When trigonal Ca2H3I (space group P-3m1) is calculated with r2SCAN + SOC, the valence spin splitting is 0.00 meV, the valence spin splitting coefficient α is 0.00 eV Å, the conduction spin splitting is 0.00 meV and the conduction spin splitting coefficient α is 0.00 eV Å.
We ran DFT-r2SCAN on monoclinic V2Te3 (space group P2_1/m) and found that its states at the Fermi level is 0.16 per eV per atom.
When tetragonal Sc2MgCSb (space group P4/mmm) is calculated with DFT-r2SCAN, the states at Fermi level with spin-orbit coupling is 0.37 per eV per atom.
When tetragonal LiTa2Ru3 (space group P4/mmm) is calculated with DFT-r2SCAN, the states at the Fermi level per eV per atom of its element (Ta 5d) is 0.18 and the states at the Fermi level per eV per atom of its element (Ru 4d) is 0.26.
We ran DFT-r2SCAN on cubic Y3Ni4Ga4 (space group I-43m) and found that its colour CIELAB (L*) is 76, its colour CIELAB (a*) is 7, its colour CIELAB (b*) is 5 and its colour CIELAB (C*) is 8.
We ran DFT-r2SCAN on orthorhombic Na2CdSi2O6 (space group Pmn2_1) and found that its mean Bader charge (Na) is 0.89 e, its mean Bader charge (Cd) is 1.38 e, its mean Bader charge (Si) is 3.32 e and its mean Bader charge (O) is -1.63 e.
We ran r2SCAN+rVV10 on monoclinic Cs2BiInCl6 (space group P2_1/c) and found that its quadrupole coupling size (Bi) is 18.5 MHz, its highest NQR line (Bi) is 3.05 MHz, its field gradient Vzz (In) is 0.98 ×10²¹ V/m², its field gradient's asymmetry (In) is 0.34, its quadrupole coupling size (In) is 18.3 MHz and its highest NQR line (In) is 3.03 MHz.
We ran DFT-HSE06 on monoclinic (NH4)3Al2(PO4)3 (space group C2/c) and found that its theoretical band gap is 6.8 eV.
We ran r2SCAN+rVV10 on orthorhombic PtSO4 (space group I222) and found that its formation energy is -0.9 eV per atom.
We ran r2SCAN+rVV10 on TaNbCSe2 (space group P3m1) and found that its shear modulus is 48.6 GPa, its Young's modulus is 119 GPa, its Poisson ratio is 0.22, its density is 8.51 g/cm³, its hydrostatic bulk modulus is 56.5 GPa and its universal anisotropy index is 4.8.
When orthorhombic Cr2MnAl (space group Immm) is calculated with DFT-r2SCAN, the permittivity at 633 nm (ε1) is 8.0 and the permittivity at 633 nm (ε2) is 18.
We ran r2SCAN shifted to the HSE06 gap on hexagonal SrMgSi (space group P6_3/mmc) and found that its refractive index at long wavelengths is 3.98, its electronic permittivity is 15.9, its refractive index at 589 nm is 3.44, its birefringence at long wavelengths is 0.413, its birefringence at 589 nm is 1.619 and its onset of direct absorption at 1 per μm is 0.82 eV.
When TiPo (space group P63/mmc) is calculated with DFT-r2SCAN (remark: One compound that might be among its lowest competing phases, Ti13Po24 (structure by analogy, space group P-1, with 37 atoms in its primitive cell), went uncalculated, so the energy above the hull may be too low), the energy above hull is 142 meV/atom.
We ran DFT-r2SCAN on tetragonal SrCu6As4 (space group I4/mmm) and found that its permittivity at 633 nm (ε1) is -0.35 and its permittivity at 633 nm (ε2) is 9.4.
We ran DFT-r2SCAN on tetragonal La8Ge5S (space group I-4) and found that its states at the Fermi level is 0.70 per eV per atom.
We ran DFT-r2SCAN on LaCu2ZnAl (space group I-4m2) and found that its field gradient Vzz (La) is 6.22 ×10²¹ V/m², its field gradient's asymmetry (La) is 0.00, its quadrupole coupling size (La) is 31.0 MHz, its highest NQR line (La) is 6.64 MHz, its field gradient Vzz (Cu) is 1.53 ×10²¹ V/m² and its field gradient's asymmetry (Cu) is 0.97.